{"formula": "wurtzite aluminum nitride", "case": "Hf_{Al}-Y_{Al}, charge +1, atom: Y with 5 N at 2.15 to 3.03 Å, part of the defect", "xc": "HSE06 ΔSCF on r2SCAN geometries", "remark": "such values missed their lab check, which had only other elements", "Y 3d core-level binding energy shift relative to substitutional Y on the Al site in charge state 0 [eV]": 0.59}
{"formula": "HfZrO4", "sg": "Pc", "case": "N on O's site next to Y on Hf's site, polar orthorhombic phase, Hf and Zr in alternate (001) planes, charge 0, on the O site with 2 Zr at 2.04 to 2.16 Å and 1 Hf at 2.13 Å, atom: Y with 7 O at 2.17 to 3.02 Å and 1 N at 2.40 Å, part of the defect", "xc": "r2SCAN ΔSCF", "remark": "such values missed their lab check, which had only other elements", "Y 3d core-level binding energy shift relative to substitutional Y on the Hf site in charge state -1 [eV]": 0.16, "initial-state contribution to the Y 3d core-level shift relative to substitutional Y on the Hf site in charge state -1 [eV]": 0.23, "final-state contribution to the Y 3d core-level shift relative to Y on the Hf site in charge state -1 [eV]": -0.07}
{"formula": "hexagonal lanthanum oxide", "sg": "P3̄m1", "case": "Y_{La}-Hᵢ, charge -1, atom: Y with 7 O at 2.20 to 2.85 Å, part of the defect", "xc": "PBEsol ΔSCF on r2SCAN geometries", "remark": "such values missed their lab check, which had only other elements", "Y 3d core-level binding energy shift relative to substitutional Y on the La site in charge state 0 [eV]": -0.20}
{"formula": "sapphire (alumina)", "case": "Y_{Al}-Hᵢ, charge +1, atom: Y with 7 O at 2.04 to 3.06 Å, part of the defect", "xc": "PBEsol ΔSCF on r2SCAN geometries", "remark": "such values missed their lab check, which had only other elements", "Y 3d core-level binding energy shift relative to substitutional Y on the Al site in charge state 0 [eV]": 0.64}
{"formula": "α-quartz germanium dioxide", "case": "Y_{Ge}-Vac_{O}, charge +1, atom: Y with 4 O at 2.05 to 2.94 Å, part of the defect", "xc": "PBEsol ΔSCF on r2SCAN geometries", "remark": "such values missed their lab check, which had only other elements", "Y 3d core-level binding energy shift relative to substitutional Y on the Ge site in charge state -1 [eV]": 2.30}